Computed values

Compound & Symmetry & System & experiment & Method & Remark & Effective mass of electrons [m_0] \\
\hline
N-niobium pentoxide & - & - & Nb2O5 (α): electron mass 4 m_e (oxygen-deficient, n-type, Seebeck effect) & HISS & - & 0.67 \\
triclinic C$_{10}$H$_{14}$MgN$_{4}$O$_{8}$ & P-1, No. 2 & external pressure of 3 GPa & - & rVV10 & doubtful & 2.35 \\